Calculated properties

Hg3S2Te [P3m1], In substituting for Hg (next to 3 S and 1 Te), 1 in 12 / DFT-PBE / calculated occupied-unoccupied gap 0.000 eV
SnSSe [P3m1, No. 156], substitutional bismuth on the selenium site (site 2 of 3), 1 out of 12 / PBE+D3(BJ) / calculated occupied-unoccupied gap 0.000 eV
ordered Ga0.5In0.5As [P3m1, No. 156], substitutional cadmium on the indium site (site 1 of 2), 1 out of 8 / DFT (LDA) / calculated occupied-unoccupied gap 0.000 eV
ordered Si0.5Sn0.5 [Pmm2, No. 25], substitutional arsenic on the tin site (site 3 of 4), 25% As-doped / DFT-HSE06 / calculated occupied-unoccupied gap 0.000 eV
MoSSe [P3m1, No. 156], neutral molybdenum self-interstitial, 36-atom supercell / GFN1-xTB (tight binding) / calculated occupied-unoccupied gap 0.043 eV
SnSi2CGe2 [P3m1], Bi substituting for Sn, 1 in 4 / DFT-PBE (remark: doubtful: the moment doesn't fit the electron count, so bands are partly filled on this k-mesh) / calculated occupied-unoccupied gap 0.000 eV
Cd2Zn5STe6 [R3m, No. 160], substitutional gallium on the zinc site (site 2 of 5), 20% Ga-doped / PBE+U / calculated occupied-unoccupied gap 0.000 eV
InGaS2 [P63mc], Pb substituting for Ga, 25% Pb / DFT (LDA) / calculated occupied-unoccupied gap 0.000 eV
Sn4GeSeTe4 [R3m] / DFT-r2SCAN / calculated occupied-unoccupied gap 0.184 eV
Zn3In2Te6 [P3m1, No. 156], substitutional cadmium on the indium site (4-fold site), 1 out of 6 / rVV10 (remark: doubtful: the moment doesn't fit the electron count, so bands are partly filled on this k-mesh) / calculated occupied-unoccupied gap 0.000 eV
ordered InTe0.25Se0.5S0.25 [R3m, No. 160], neutral vacant indium site (site 3 of 4), 32-atom supercell / PBE+D3(BJ) (remark: doubtful: the moment doesn't fit the electron count, so bands are partly filled on this k-mesh) / calculated occupied-unoccupied gap 0.000 eV
ordered InTe0.5Se0.5 [P6_3mc, No. 186], substitutional lead on the indium site (next to 1 In and 3 Te), 1 out of 16 / DFT-HSE06 / calculated occupied-unoccupied gap 0.000 eV
Sn2SbCl [R-3m, No. 166], substitutional bismuth on the antimony site, 1 out of 7 / DFT (LDA) / calculated occupied-unoccupied gap 0.000 eV
Ga6N5P [Cm, No. 8], substitutional carbon on the nitrogen site (site 3 of 5), 1 out of 10 / r2SCAN+D3(BJ) / calculated occupied-unoccupied gap 0.000 eV
ordered AlP0.5As0.5 [Cm, No. 8], substitutional tin on the arsenic site (site 3 of 3), 8.33% Sn-doped / PBEsol0 / calculated occupied-unoccupied gap 1.306 eV / highest spin magnetic moment among all atomic sites 0.236 μB
Pb2SSe [P4/nmm], neutral S-on-Se antisite, 32-atom cell / DFT-PBEsol / calculated occupied-unoccupied gap 0.145 eV